Calculated properties

Formula & Symmetry & Case & Functional & Remark & Result & measured \\
\hline
ZnBr$_3$ & C2 & in the HgBr$_3$ lattice & HSE & doubtful: it relaxed to a cell whose proportions differ from the given one's by over 8% & calculated energy gap 3.62 eV & - \\
SrSi$_2$ & R-3m & - & TPSS & doubtful: it includes the strain energy of another functional's geometry & total-energy difference E − E_I41/amd 15.31 meV per atom & - \\
RuZr$_2$HfN$_4$ & I4/mmm & - & GGA-PBEsol & - & DOS near E$_F$ (about ±0.2 eV) 0.362 states/eV per atom & - \\
zinc-blende SiGe & F-43m & - & r²SCAN & - & unit cell dimension a 5.544 Å; D$_{calc}$ 3.927 g/cm3; average nearest-neighbour interatomic distance 2.400 Å; minimum first-shell distance around Ge 2.400 Å; d$_{max}$ from Ge to its first coordination shell 2.400 Å & - \\
TaNbPt2 & C2/m & - & r²SCAN & - & minimum first-shell distance around Pt 2.776 Å; d$_{max}$ from Pt to its first coordination shell 2.909 Å & - \\
alpha-O & - & under 4.5 GPa pressure & sX-LDA & - & wavenumber of the lowest-lying optical phonon at the Brillouin zone centre (negative if imaginary) 210.1 cm^-1 & - \\
AlIn$_3$P$_3$As & Amm2 & under biaxial strain of +2.4% in the (010) plane, other dimensions fixed & r²SCAN & - & average nearest-neighbour interatomic distance 2.506 Å; minimum first-shell distance around Al 2.419 Å; d$_{max}$ from Al to its first coordination shell 2.546 Å & - \\
TiHfPb$_2$O$_6$ & Imm2 & under 8 GPa pressure & r²SCAN & - & calculated energy gap 1.95 eV & - \\
YGaAl3N5 & Imm2 & +1.5% biaxial strain in the (100) plane & LDA & - & average volume per atom 11.9 Å^3/atom & - \\
La7Al & Fm-3m & on the lattice of La7In & HSE & - & calculated energy gap 0.00 eV & - \\
Ba3GeO5 & P-43m & - & GGA-PBEsol & - & static k value 17.1 & - \\
Pb$_5$Se$_4$Te & R3m & - & LDA & doubtful: the gap is so narrow that the bands may be inverted & harmonic mean of the directional hole effective masses 0.427 m0 & - \\
triclinic In$_2$AlGaSe$_4$ & No. 1 & - & HLE16 & - & average high-frequency dielectric constant 8.173; long-wavelength index of refraction (isotropic average) 2.859 & - \\
ZnPb$_4$Se$_2$Te$_3$ & R3m & - & GGA-PBEsol & - & average volume per atom 29.2 Å^3/atom & - \\
InAlP2 & R3m & +2% biaxial strain in the (11-20) plane & evGW0@r2SCAN & - & calculated lowest direct bandgap 2.023 eV & Al0.5In0.5P (alloy, F-43m): smallest direct gap = 2.61 eV (film, 6e+17 carriers per cm³, p-type cladding layer in laser structure, photoreflectance) \\
Ga$_4$Mn & Im-3m & under 2 GPa pressure & rMS-RPBEl & - & magnetic moment 0.00 μ_B/atom & - \\
BNbO$_4$ & F-43m & - & LDA & - & calculated energy gap 4.35 eV & - \\
InSc$_3$ & P6$_3$/mmc & in the Ti$_3$In lattice & HSE12s & without LO-TO splitting & highest phonon wavenumber at q = 0 (without LO–TO splitting) 345 cm^-1 & - \\
AlGa$_3$InN$_5$ & R3m & +0.8% biaxial strain parallel to (0001) & HSE & - & unit cell dimension a 3.252 Å; cell length c 39.66 Å; D$_{calc}$ 5.775 g/cm3; average nearest-neighbour interatomic distance 1.946 Å; minimum first-shell distance around Ga 1.921 Å; d$_{max}$ from Ga to its first coordination shell 1.983 Å & - \\
AgNa$_2$Cl$_3$ & I4/mmm & - & GGA-PBEsol & - & average high-frequency dielectric constant 3.415; long-wavelength index of refraction (isotropic average) 1.848; extraordinary minus ordinary refractive index -0.062 & - \\
GeSn & Pmma & - & PET-OMAD-S (machine-learned potential) & without LO-TO splitting & highest phonon wavenumber at q = 0 (without LO–TO splitting) 233 cm^-1 & - \\
InSc$_2$YN$_4$ & P-42m & - & r²SCAN & - & ΔE$_f$ -1.35 eV atom⁻¹ & - \\
MgTe & F-43m & uniaxial strain ∥ [001]: -1% & GGA-PBEsol & without LO-TO splitting & highest phonon wavenumber at q = 0 (without LO–TO splitting) 240 cm^-1 & unstrained MgTe (phase not stated): zone-centre TO phonon = 235 cm⁻¹ (300 K, Raman spectroscopy) \\
Zn$_2$Cd$_3$Se$_2$Te$_3$ & R3m & - & M06-SX & - & calculated lowest direct bandgap 1.243 eV & - \\
Rb2ZnI3Cl & Immm & - & GGA-PBEsol & - & transverse acoustic velocity v$_T$ in polycrystalline form 1.120 km/s; Θ$_D$ (elastic) 113.1 K & - \\
AlNb$_4$GeC$_2$ & P-6m2 & - & GGA-PBEsol & - & ΔE$_f$ -0.60 eV atom⁻¹ & - \\
HgCd$_4$Te$_5$ & I-4m2 & - & r²SCAN & - & average volume per atom 35.3 Å^3/atom & - \\
AlGa$_2$PAs$_2$ & I-4m2 & under 1 GPa pressure & GGA-PBEsol & - & wavenumber of the lowest-lying optical phonon at the Brillouin zone centre (negative if imaginary) 75.67 cm^-1; mean phonon thermal conductivity κ$_{ph}$ at a temperature of 300 K 36.22 W/(m K); lattice thermal conductivity κ$_⊥$ (normal to c) at 300 K 39.92 W/(m K); mean κ$_{lat}$ of the monoisotopic crystal at T = 300 K 37.03 W/(m K) & - \\
YSeF & P4/nmm & - & r²SCAN & - & unit cell dimension a 3.874 Å; cell length c 7.078 Å; D$_{calc}$ 5.841 g/cm3; average nearest-neighbour interatomic distance 2.613 Å & - \\
Si7C & Amm2 & on the lattice of Ge7C & r²SCAN & - & wavenumber of the lowest-lying optical phonon at the Brillouin zone centre (negative if imaginary) 128.3 cm^-1 & - \\
PdNiRh$_4$La$_2$B$_2$ & I4/mmm & uniaxial strain ∥ [001]: +3% & GGA-PBEsol & without LO-TO splitting & highest phonon wavenumber at q = 0 (without LO–TO splitting) 628 cm^-1 & - \\
Sc2TiSe4 & Cmmm & - & PET-OMat-S (machine-learned potential) & without LO-TO splitting & highest phonon wavenumber at q = 0 (without LO–TO splitting) 266 cm^-1 & - \\